Simulation summary

crystal, space group, theory, longest distance from Cs to its first shell of neighbours [Å]
orthorhombic Cs2Cu2Cl2IBr, Amm2, hybrid DFT (HSE06), 3.518